Simulation summary

amorphous InGaZnO4 with a low mass density of 5.53 g cm⁻³, O atom (bonded to 1 In, 1 Ga and 1 Zn; 1.65 Å from the defect) at two interstitial H from a split H2 (charge 0; as one H on metal and a hydroxyl; the metals nearest to either H are Zn at 1.7 Å, Zn at 1.7 Å, Zn at 2.3 Å, Ga at 2.4 Å and Ga at 2.6 Å); LAK on r2SCAN geometries (remark: such values missed their lab check; a learned potential made the glass); electric quadrupole coupling constant C_Q of the O-17 nucleus 4.64 MHz
Ta4N5 (I4/m), Mn on Ta's site, rich limits set by the pure elements or spontaneous vacancies, ignoring other compounds; optB86b-vdW on r2SCAN geometries (remark: not checked against measurements); Mn impurity formation energy in the Ta-rich limit, referenced to bulk Mn 2.31 eV; Mn impurity formation energy in the N-rich limit, referenced to bulk Mn -0.25 eV
monoclinic Ga2O3, substitutional Br impurity at the O site, O site surrounded by 3 Ga atoms averaging 1.91 Å away, m_tot(q = +2) = 1 μB, m_tot(q = +1) = 0 μB; HISS (remark: one charge is never the lowest (negative U); such values missed their lab check); photoluminescence linewidth at 0 K for recombination of a conduction-band electron with the defect in charge state +2 0.58 eV
β-Si3N4(0001) with surface densities of 6.0 nm⁻² for NH2 and 6.0 nm⁻² for NH, band of the skeletal bend at Ru bonded to six C and N (mixed with the skeletal bend at C bonded to O and Ru; skeletal bend at CH bonded to two C and Ru; one mode per cell) at the reacting site after the step Ru(chd)(CO)3 → Ru(chd)(CO)2* + CO (chd = 1,3-cyclohexadiene), in-plane cell area of 1.5 nm²; r2SCAN+rVV10 (remark: not checked against measurements; the product may have lower forms; less sure, as it couples to atoms that were held); infrared band strength per cell for out-of-plane polarisation 12 km/mol
diamond-cubic Ge (Fd-3m), P–vacancy defect pair (P_Ge–V_Ge), at the measured lattice, charge 0, spin 1/2, about Cs symmetry, nucleus: P with 3 Ge at 2.38 Å, part of the defect, 3.75 Å from the atom with the most spin; r2SCAN on HSE06 geometries (remark: probably depends on the cell's size; sensitive to the k-mesh); net unpaired spin inside the atomic Voronoi polyhedron 0.005 electrons
the transition state of the gas-phase ligand exchange ZrF4 + SiH(CH3)3 → ZrHF3 + SiF(CH3)3, singlet path; ωB97X-D3(BJ); Si-F distance (forming bond) 1.89 Å; Mayer bond order of the forming Si-F bond 0.53
H-covered Ge(110), neutral N atom on Ge's site, A = 1.36 nm² per surface cell; HSE06-D3(BJ)//r2SCAN+rVV10 (remark: r2SCAN+rVV10 missed its lab check; its electronic state is in doubt); surface segregation energy referenced to layer 6, negative if favored -1.73 eV; total-energy difference E_2nd layer − E_6th layer -0.47 eV
monoclinic ZrO2 (P2_1/c), Al–Ta defect pair (Al_Zr–Ta_Zr), charge -1, spin 1/2, about C1 symmetry, nucleus: Zr with 7 O at 2.04 to 2.28 Å, 3.4 Å from the atom with the most spin; DD-PBE0 on HSE06 geometries; net unpaired spin inside the atomic Voronoi polyhedron 0.007 electrons
zinc-blende GaP (F-43m), Zn–H defect pair (Zn_Ga–H_i), charge 0, atom: P with 1 Zn at 2.29 Å and 3 Ga at 2.34 to 2.35 Å, 2.3 Å from the defect; PBEsol ΔSCF on r2SCAN geometries (remark: such values missed their lab check, which had only other elements; one k-point can split like atoms by about 0.3 eV); P 2p XPS chemical shift relative to the defect-free host -0.18 eV
the reaction CH2C(CH2)NH2* → CH2C(CH2)NH* + H* on Ni/Si-terminated NiSi(010) (axes b < a < c); RPBE//rev-vdW-DF2 (remark: not checked against measurements); reaction energy relative to isolated adsorbed species, without coadsorbate interactions -0.17 eV
Mo(110)/a-Al2O3/Mo(110), model's only Al atom bonded to three O and one Mo in the amorphous Al2O3 in a stack; PBEsol on r2SCAN geometries (remark: atoms' shifts narrowly missed their lab check; one small model of the interface; the stack has a lower, rebuilt form; the shift's zero is unsure by a few tenths of an eV; the frozen core made Al's shifts 12% off in test molecules); initial-state Al 2p binding-energy shift (relative to the mean line 3 to 5.5 Å from the metal in the amorphous Al2O3) -0.09 eV
dissociation of adsorbed SiH2I2 into SiH2I* and I* on Si-terminated Mo3Si(110) bearing 3.0 CO per nm², in-plane cell area 1.35 nm²; optB88-vdW//rev-vdW-DF2 (remark: not checked against measurements; it may split as it lands; an adsorbed state may be short-lived); reaction energy relative to isolated adsorbed species, without coadsorbate interactions -0.49 eV
dmap(ads) + HCOOH(ads) → Hdmap(ads) + HCOO(ads) on Cu(111), Hdmap: 1-dimethylamino-2-propanol, dmap: 1-dimethylamino-2-propoxide; rev-vdW-DF2 (remark: this method missed its lab check; no saddle, as the path falls straight to the products); energy of the highest point on the proposed path relative to the reactants adsorbed separately 0.01 eV
(101)-oriented alpha-cristobalite SiO2 with 4.9 Q3 Si-OH surface sites per nm², band of the bend of OH bonded to Hf (2 modes per cell) at the reacting site before the step Hf-O-H* + Ti(OMe)4 → Hf-O-Ti(OMe)3* + MeOH (earlier: HfCl4 binds at O-H and loses Cl as HCl, then H2O replaces the grafted group's Cl with OH, releasing HCl (three times)), in-plane cell area of 1.6 nm²; PBEsol (remark: not checked against measurements; less sure, as it couples to atoms that were held; rough, from few k-points); in-plane IR intensity per cell (x + y) 600 km/mol
RuSi (Pm-3m), sheared along [11-1] on (123), cell otherwise free to relax; RPBE (remark: not checked against measurements; in r2SCAN an instability sets in before the peak); engineering shear strain at peak shear stress 24.5 %
c-BN, O–S defect pair (O_N–S_N), charge +1, spin 1/2, about Cs symmetry, nucleus: S with 4 B at 1.70 to 1.79 Å, part of the defect, 1.7 Å from the atom with the most spin; DD-PBE0 on HSE06 geometries (remark: this charge is never the stable one; the isotropic part lacks core polarization); isotropic component of the sulfur-33 hyperfine interaction -13.9 MHz; ³³S axial hyperfine coupling constant b (where A∥ = a + 2b) -0.76 MHz